Task: estimate the DFT (r2SCAN) result for Heusler InPt2Sc.
Answer: computed band gap 0.0 eV